hexagonal Cu2 Ga1 O4 Sc1 (P-6m2), 2 + 2 superlattice by SevenNet-l3i5 (machine-learned potential) -> bulk modulus B0 144 GPa
MgCdZn2O4 (P4/mmm), 1 + 1 superlattice by SevenNet-l3i5 (machine-learned potential) -> bulk modulus B0 151 GPa